Calculated properties

Calculations on C replacing N in Br3 Li6 N1 (Ibca) (site 8a at 0 0 0) with r2SCAN with HSE06 band edges yield a unpaired electrons (charge +1) of 2, a unpaired electrons (charge 0) of 1 and a unpaired electrons (charge -1) of 0.00.

Calculations on a (110)-oriented surface of zincblende aluminium phosphide (AlP termination above AlP) with DFT (r2SCAN) yield an outer atoms move out from slab middle (Al) of -0.44 Å and an outer atoms move out from slab middle (P) of 0.16 Å.

With r2SCAN with HSE06 band edges, we obtain for a F monovacancy in Ba1 F1 O2 Sb1 (Cmcm) (remark: further charges may be stable) a zero phonon line (hole capture at charge 0) of 2.89 eV, a relaxation energy (hole capture at charge 0) of 0.65 eV, a mean phonon energy (hole capture at charge 0) of 47 meV, a lower bound on the Huang Rhys factor (hole capture at charge 0) of 13.7, a classical barrier to nonradiative capture (hole capture at charge 0) of 1.94 eV and an emission peak if radiative (hole capture at charge 0) of 2.24 eV.

Calculations on a (11-20)-oriented surface of calcium cyanamide (R-3m) (CaCN₂ termination above CaCN₂, from the bulk band edges) with hybrid DFT (HSE06) yield an electron affinity of 0.44 eV.

With r2SCAN with HSE06 band edges, we obtain for a Ge self-interstitial in Ca5 Ge3 O11 (P-1) (remark: further charges may be stable) a transition level above valence band (+4/+2) of 1.71 eV, a transition level below conduction band (+4/+2) of 3.48 eV, a transition level above valence band (+2/0) of 3.14 eV and a transition level below conduction band (+2/0) of 2.05 eV.

Calculations on a random alloy of Cu1.9P0.1O (Pn-3m) with DFT (r2SCAN) (remark: The cell didn't keep the structure that is given, since its atoms moved up to 1.1 Å from their sites, so its values are those of a distorted form) yield a volume of 12.8 Å³ per atom.

With hybrid DFT (HSE06), we obtain for an O monovacancy adjacent to F replacing O in sinoite (disilicon dinitride oxide) a metastable transition level above valence band (0/-1) of 2.90 eV and a metastable transition level below conduction band (0/-1) of 3.71 eV.

Calculations on a neutral Ti vacancy in TiAsTe (Immm) (Ti-rich) with DFT (r2SCAN) yield a formation energy of 4.31 eV.

Calculations on a (100)-oriented surface of Bi1 In2 S4 (P4/nnc) (2 S termination above BiIn₂) with r2SCAN+rVV10 yield an empty surface states below conduction bottom of 0.17 eV and a tensile surface stress averaged over directions of 0.0 N/m.

With DFT (r2SCAN), we obtain for the (11-1) surface of Sr2(O2)F2 (C2/m) (ending in F over O) a filled surface states above valence top of 0.18 eV and a tensile surface stress averaged over directions of 1.2 N/m.

With hybrid DFT (HSE06), we obtain for the (110) surface of AgCrSnS4 (Imma) (ending in half a plane of Ag over S, from the bulk band edges) an electron affinity of 4.83 eV.

Calculations on the (110) surface of Ag2Ga2Te3Se (C2) (ending in Ag over Te, from the bulk band edges) with r2SCAN+rVV10 yield an ionization potential of 5.02 eV.

With DFT (r2SCAN), we obtain for a (114)-oriented surface of Ca2 Ga8 Y1 (Immm) (Ga termination above Ga, Ga and Ca) a surface energy of 0.83 J/m².

With hybrid DFT (HSE06), we obtain for a (0001)-oriented surface of F6 Ga1 Li1 Rb2 (R-3m) (half a layer of Li termination above RbF₃, from the bulk band edges) an ionization potential of 8.00 eV.

Calculations on a (001)-oriented surface of Mg2 P4 Si1 Sn1 (I-4) (half a layer of P termination above MgSi, from the bulk band edges) with DFT (r2SCAN) yield an ionization potential of 5.97 eV.

With r2SCAN+rVV10, we obtain for a (110)-oriented surface of Ag1 Cu1 Ge1 Te4 Zn1 (I-4) (Te termination above ZnGe and, on the other side, AgCuTe₂ termination above Te) a mean surface energy of 0.49 J/m² and a mean tensile surface stress averaged over directions of 0.7 N/m.

Calculations on a (010)-oriented surface of B4 Fe3 Mn1 (Pmm2) (MnFeB₂ termination above Fe₂B₂) with DFT (r2SCAN) yield a work function of 4.45 eV.

Calculations on a (100)-oriented surface of strontium metasilicate (P-1) (O termination above O and Sr) with DFT (r2SCAN) yield a surface energy of 0.78 J/m².

Calculations on P on N's site in c-Zr3N4 (I-43d) (in equilibrium with the phases into which the crystal would decompose) with r2SCAN with HSE06 band edges yield a formation energy with Fermi level in mid gap of 5.62 eV.

Calculations on a neutral Si monovacancy in Ag2 Cd1 Se4 Si1 (I-42m) (Si-rich) with r2SCAN+rVV10 (remark: ends as Se on Si's site beside a vacancy of Se) yield a change of net moment of 0.0 μB.

With r2SCAN with HSE06 band edges, we obtain for O vacancy in AuAsOS (P21) (site 2a at 0.08 -0.08 0.47) (remark: further charges may be stable) a transition level above valence band (+2/+1) of 0.30 eV, a transition level below conduction band (+2/+1) of 2.57 eV, a transition level above valence band (+1/0) of 0.64 eV and a transition level below conduction band (+1/0) of 2.22 eV.

Calculations on Zr13S24 (P-1) with DFT (r2SCAN) yield a nearest neighbours (Zr–S) of 2.52 Å.

Calculations on antisite P on the In sublattice adjacent to Be replacing In in zincblende indium(III) phosphide (F-43m) with DFT (r2SCAN) yield a transition level above valence band (+1/0) of 0.84 eV and a transition level above valence band (0/-1) of 1.03 eV.

Calculations on a Ti self-interstitial in barium orthotitanate (P2₁/c) with hybrid DFT (HSE06) yield a transition level above valence band (-2/-3) of 5.74 eV and a transition level below conduction band (-2/-3) of 0.02 eV.